DFT results

Crystal  Symmetry  System  Method  Remark  Result
Rh atom inserted into amorphous SrTiO3  -  Fermi level at mid-gap  HSE06 on r2SCAN geometries  not checked against measurements; a learned potential made the glass  most stable charge state 1 e
SiC  P63mc, #186  vanadium on the silicon sublattice at a threading edge dislocation with b = 1/3⟨11-20⟩, 4H polytype, Burgers vector 1/3⟨11-20⟩, line along [0001], glide plane (1-100), lowest core structure found, one defect per 10.1 Å of line  HSE06 on r2SCAN geometries  not checked against measurements  most stable charge state (at the core, Fermi level at mid-gap) -1 e; most stable charge state (in the bulk, Fermi level at mid-gap) 0.00 e; transition level above the bulk valence band (+1/0, at the core) 1.06 eV; transition level above the bulk valence band (0/-1, at the core) 1.44 eV; transition level above the bulk valence band (+1/0, in the bulk) 1.05 eV; transition level above the bulk valence band (0/-1, in the bulk) 1.95 eV
Si  Fd-3m, #227  90° Shockley partial dislocation with an He interstitial, Burgers vector 1/6⟨112⟩, line along ⟨110⟩, glide plane (111), core structure: glide set, with the double-period reconstruction, one defect per 15.4 Å of line  HSE06 on r2SCAN geometries  not checked against measurements  most stable charge state (at the core, Fermi level at mid-gap) 0.00 e; most stable charge state (in the bulk, Fermi level at mid-gap) 0.00 e
Ir atom inserted into amorphous Sc2O3  -  Fermi level at mid-gap  r2SCAN+rVV10 on r2SCAN geometries  not checked against measurements; a learned potential made the glass  most stable charge state 1 e
Ni atom inserted into amorphous GeO2  -  Fermi level at mid-gap  DD-PBE0 on r2SCAN geometries  not checked against measurements; a learned potential made the glass  most stable charge state 2 e
ZnSe  F-43m  interstitial Cu at the perfect screw dislocation, Burgers vector 1/2⟨110⟩, line along ⟨110⟩, lowest core structure found, one defect per 16.0 Å of line  HSE06 on r2SCAN geometries  not checked against measurements  most stable charge state (at the core, Fermi level at mid-gap) 1 e; most stable charge state (in the bulk, Fermi level at mid-gap) 1 e; transition level above the bulk valence band (+1/-1, at the core) 2.07 eV
an extra Mg atom in amorphous SiOCN with 11% H  -  Fermi level at mid-gap  r2SCAN+rVV10 on r2SCAN geometries  not checked against measurements; the glass is a bond-switching model; no lower charge was tried  most stable charge state 0.00 e
GaAs  F-43m, #216  As-site O at a perfect (undissociated) screw dislocation, Burgers vector 1/2⟨110⟩, line along ⟨110⟩, core structure: glide set, reconstructed with a double period, one defect per 16.0 Å of line  HSE06 on r2SCAN geometries  not checked against measurements  most stable charge state (at the core, Fermi level at mid-gap) -1 e; most stable charge state (in the bulk, Fermi level at mid-gap) 1 e; transition level above the bulk valence band (+1/-1, at the core) 0.51 eV; transition level above the bulk valence band (+1/-1, in the bulk) 0.97 eV
an extra Nb atom in hydrogenated amorphous silicon carbonitride (SiCN:H) with 39% H  -  Fermi level at mid-gap  r2SCAN  not checked against measurements; the glass is a bond-switching model; no lower charge was tried  most stable charge state 0.00 e